Computed values

- ordered Hf0.5Ti1.5Ga (Pmc2_1): r²SCAN cell volume per atom 17.4 A^3/atom
- TlCr5Se8 (C2/m), neutral Se vacancy (site 4 of 4), 28-atom cell, from the pure elements: r²SCAN E_form 2.37 eV
- Y2GeAs, (010)-oriented film, about 11 Å thick (on the ordered crystal's own axes), with Sc for the outermost Y: GGA-PBEsol average distance from each atom to its closest neighbor 2.787 Å, thickness between the outermost atoms 8.398 Å, distance from a substituent to the closest unsubstituted atom of the slab 2.884 Å
- BaN3Cl (P21/m): HSE cell volume per atom 19.7 A^3/atom
- Mg3Al2Cd16Te21 (Cm), close pair: mBEEF computed largest gap near EF 0.867 eV, computed HOMO-LUMO energy gap ΔEHL 0.205 eV
- (110) RuNbO4 surface (I4_1md), 9.6 Å film: GGA-PBEsol net magnetization 0.09 μB/atom
- NiAl2O4 (Fd-3m): r²SCAN cell parameter a 8.066 Å; vs experimental value: a = 8.03 Å
- K4ZnCdPbSn (Cm): GGA-PBEsol Voigt–Reuss–Hill shear modulus 8.31 GPa, Young's modulus E in the Hill approximation 21.02 GPa, maximum phonon frequency at Γ (simulation cell) 204.3 cm⁻¹, alloy formation enthalpy from the Amm2 parent compounds K4Zn2PbSn and K4Cd2PbSn 1.283 meV per atom, ν_VRH 0.265, longitudinal sound velocity vl (polycrystalline) 2.608 km s⁻¹
- Co6Fe3Al2In (Immm): vdW-DF-cx mean density of states in a window of roughly ±0.4 eV centred on EF 0.536 states/eV per atom, spin polarisation in the vicinity of the Fermi level -17.25 %, highest spin moment of any atom 2.751 μB
- BaSr3Cd4Sb4Br4 (Pm): PET-MAD-S 1.6 (machine-learned potential) bulk modulus B0 24 GPa
- Ta3Mo2Rh (Cmmm), (010) surface, 20.1 Å film: HSE mean density of states in a window of roughly ±0.2 eV centred on EF 0.469 states/eV per atom
- LaAgOSe (P4/nmm), neutral La vacancy, 32-atom cell, from the pure elements: DFT-LDA (remark: doubtful: it includes the strain energy of another functional's geometry) E_form 9.62 eV
- (100) Cs2MoOF5 surface (I4mm), 12.9 Å film: r²SCAN computed VBM–CBM gap 1.43 eV
- Pt3Cu5 (Cmmm), Cd atom occupying a Cu lattice site (site 1 of 3), 1 in 20: GGA-PBEsol substitution energy E_sub -0.21 eV
- La2Pd3AuSb4 (C222): HSE mean density of states in a window of roughly ±0.4 eV centred on EF 0.303 states/eV per atom
- NbMo3As6 (Cm), neutral Nb-on-Mo antisite (next to 6 As, 3 Mo and 2 Nb), 30-atom cell, from the pure elements: GGA-PBEsol E_form -0.45 eV
- (110) InGeI3 surface (Cmcm), 8.3 Å film: HSE E_vac − E_VBM 6.04 eV
- Y4ScSe7 (Cm), neutral Y vacancy (site 1 of 4), 36-atom cell: SOGGA mean density of states in a window of roughly ±0.4 eV centred on EF 0.056 states/eV per atom
- (311) L12 VIr3 surface, 6.9 Å film: GGA-PBEsol mean density of states in a window of roughly ±0.2 eV centred on EF 1.078 states/eV per atom
- Ir2Rh (P4/mmm), neutral Ir vacancy (next to 12 Ir), 54-atom cell, Ir-rich: MACE-MPA-0 (machine-learned potential) E_form 1.92 eV
- Sc3Ni4Ge2Si2 (Immm): HSE12 mean density of states in a window of roughly ±0.4 eV centred on EF 0.250 states/eV per atom
- TiIrGe (P-6m2): r²SCAN mean density of states in a window of roughly ±0.4 eV centred on EF 0.630 states/eV per atom, Voigt–Reuss–Hill shear modulus 84.95 GPa, Young's modulus E in the Hill approximation 224.4 GPa, C11 387.6 GPa, C12 232.8 GPa, C13 79.11 GPa
- La4Ag3Sn (I4/mmm): PET-OMat-S (machine-learned potential) C44 22.59 GPa, ν_VRH 0.354, longitudinal sound velocity vl (polycrystalline) 3.102 km s⁻¹, speed of sound (shear waves, polycrystal) 1.475 km s⁻¹, elastic Debye temperature θD 161.0 K
- (110) BaPo surface (Fm-3m), 12.5 Å film: GGA-PBEsol E_vac − E_VBM 3.75 eV
- TiSn3S6Se2 (P3m1): r²SCAN+D3(BJ) cell parameter a 3.650 Å, lattice constant c 23.90 Å
- (010) BaSr5O6 surface (C2/m), 16.5 Å film: SG4 (remark: doubtful: it includes the strain energy of another functional's geometry) surface energy σ 1.23 J/m2
- Zr4Co7Ge3Si3 (R3m), neutral Co vacancy (6-fold site), 34-atom cell, from the pure elements: r²SCAN+rVV10 (remark: doubtful: it includes the strain energy of another functional's geometry) E_form 2.53 eV
- Ag2HgGeSe2Te2 (Fmm2): GAM (remark: doubtful: it includes the strain energy of another functional's geometry) formation energy -0.07 eV atom⁻¹
- (100) Nb2MoGa2 surface (P4/mbm), 6.7 Å film: HISS (remark: doubtful: it includes the strain energy of another functional's geometry) surface energy σ 2.91 J/m2
- (100) LaCN2F surface (Cmcm), 3.8 Å film: GGA-PBEsol E_vac − E_VBM 6.31 eV
- Zr4NiS8 (C2/m): GGA-PBEsol mean density of states in a window of roughly ±0.4 eV centred on EF 0.332 states/eV per atom
- (110) Mg5Pd4Ni surface (P4/mmm), 8.5 Å film: GGA-PBEsol surface energy σ 1.33 J/m2